Simulation summary

Task: estimate the B2GP-PLYP-D3(BJ)//ωB97X-D3(BJ) result for the gas-phase dissociative electron attachment e⁻ + Et2S2 → CH3CHSSCH2CH3⁻ + H (parent molecule: diethyl disulfide) (remark: not checked against measurements).
Answer: minimum energy thermochemically required for the reaction at 0 K 2.30 eV

Q: What does r²SCAN on HSE06 geometries give for titanium at an interstitial site (Ti_i) in c-silicon (charge +1, spin 3/2, about Td symmetry, nucleus: Si with 4 Si at 2.33 to 2.36 Å, 4.8 Å from the atom with the most spin, mean of 4 alike)?
A: The net spin within the atom's Voronoi cell is 0.010 electrons.

Task: estimate the DFT-r2SCAN result for a Zn atom (neighbours O at 1.86, 1.92 and 1.96 Å; H at 1.77 Å; nearest metal Zn at 3.06 Å; 1.77 Å from the defect) at interstitial H (charge 0; as H on metal; nearest metals Zn at 1.8 Å, Zn at 1.9 Å, Zn at 3.0 Å, Ga at 3.2 Å and Zn at 3.3 Å) in amorphous gallium-zinc oxide (1:1 Ga:Zn) (remark: a learned potential made the glass; the structure isn't a minimum in HSE06; the isotropic part lacks core polarization; this form is never the stable one in HSE06).
Answer: a_iso(⁶⁷Zn) -38.1 MHz, principal ⁶⁷Zn hyperfine coupling constant of smallest magnitude -16.6 MHz, intermediate-magnitude principal value of the ⁶⁷Zn hyperfine tensor -44.5 MHz and principal value of A(⁶⁷Zn) with the largest magnitude -53.3 MHz

Task: estimate the DFT-r2SCAN result for a substitutional cobalt impurity at the aluminum site (CoAl) in sapphire (alumina) (most stable geometry for each charge state) (remark: not checked against measurements).
Answer: trap level Et − Ev (0/+1) 0.83 eV, pressure coefficient of ε(+1/0) − EV -1 meV/GPa and ∂(E_CBM − ε(+1/0))/∂P 51 meV/GPa

Q: What does transition-state theory on rev-vdW-DF2//r²SCAN+rVV10 give for RuO4 adsorbed on dried amorphous SiO2, with strained, exposed Si and 1.4 free OH per nm² (1.45 nm² cell, gas at 10 Pa) (remark: not checked against measurements; one patch of a glass that a learned potential made; the slab has a lower form)?
A: The log10 of the fractional coverage of physisorbed or chemisorbed intact molecules in equilibrium with the gas at 250 °C, not counting reactions is -7.3.

Q: What does r²SCAN on HSE06 geometries give for tungsten at an interstitial site (W_i) in monoclinic hafnium oxide (charge -1, spin 1/2, about C1 symmetry, nucleus: Hf with 7 O at 2.04 to 2.23 Å, 5.24 Å from the atom with the most spin) (remark: hardly checked against measurements for such a metal; the isotropic part lacks core polarization)?
A: The A_iso(¹⁷⁷Hf) is 11.9 MHz and the dipolar ¹⁷⁷Hf hyperfine coupling constant T (A∥ = a_iso + 2T) is 1.02 MHz.

Task: estimate the ωB97X-D3(BJ) result for the gas-phase insertion transition state [RhH(CO)4···SiH2]‡ leading to Rh(SiH3)(CO)4 (singlet pathway, elementary step 2 of 2).
Answer: Rh-H bond length (bond that breaks during the reaction) 1.89 Å, bond order (Mayer) of the Rh–H bond broken on going from reactants to products 0.36, Rh-Si bond distance (bond that forms during the reaction) 2.85 Å, Mayer bond order of the new Rh–Si bond made by the reaction 0.45, Si-H bond distance (bond that forms during the reaction) 1.62 Å and Mayer bond order of the new Si–H bond made by the reaction 0.56

Task: estimate the PBE0-D3(BJ) result for the gas-phase reaction Fe(iPr-fmd)2 → Fe(iPr-fmd) + iPr-fmd (iPr-fmd: N,N'-diisopropylformamidinato).
Answer: interatomic distance from iron to the nitrogen atom of the leaving ligand in the reactant 2.045 Å, summed Wiberg-Mayer bond order to the departing ligand 0.68, q_Bader(LG), reactant (LG = leaving group) -0.65 e and vertical bond dissociation energy, electronic energy only 456 kJ mol⁻¹

Task: estimate the harmonic transition-state theory on rev-vdW-DF2 result for Al(CH2CHCH2)(CH3)2(ads) → Al(CH3)2(ads) + CH2CHCH2(ads) on mixed-terminated (Al/Ir) IrAl(110) (remark: this method missed its lab check on barriers).
Answer: log10 of the rate constant of the forward reaction in s⁻¹ at 200 °C 8.8, log10 of the rate constant of the forward reaction in s⁻¹ at 300 °C 9.6, log10 of the rate constant of the forward reaction in s⁻¹ at 400 °C 10.1, log10 of the site-normalized backward rate constant in s⁻¹ at unit coverages, 300 °C 5.7 and log10 of the fraction of gas-phase collisions with the surface that lead to reaction at 300 °C 0.0

Q: What does CCSD(T)//ωB97X-D3(BJ) give for the gas-phase dissociative electron attachment e⁻ + Mo(C4H6) → Mo⁻ + 1,3-C4H6 (ligand: butadiene) (remark: not checked against measurements; some of this molecule's thresholds have a large triples correction; a ground state's spin is unsure)?
A: The minimum energy thermochemically required for the reaction at 0 K is 0.46 eV.

Q: What does ωB97M-V//r²SCAN+rVV10 give for MeOH adsorbed on a free monolayer of h-BN (intact molecule, surface coverage 0.74 nm^-2) (remark: not checked against measurements)?
A: The E_slab+ads − E_slab − E_ads,free is -0.23 eV.

Q: What does DD-PBE0 give for an O vacancy holding two H in amorphous InGaZnO4 (cooled at 3 K/ps) (mean over sites) (remark: a learned potential made the glass; not checked against measurements; in r2SCAN it would probably ionise first at some sites)?
A: The lowest single-jump barrier, M–H → M′–H, charge 0 is 0.78 eV, the lowest single-hop energy barrier to rearrangement of two cation-bound H into one cation-bound H and an OH group at net charge 0 is 1.38 eV and the minimum single-hop activation energy for 2 M–H → H2 (q = 0) is 1.30 eV.